Computed values

Within MACE-MPA-0 (machine-learned potential), rhombohedral Mn2Fe5 (R-3m) (+3% [0001] uniaxial strain) is found to have a V/N of 11 A^3/atom. Within PBE, Al2NP (P-4m2) (+0.8% biaxial strain in the (110) plane) is found to have a V/N of 15 A^3/atom.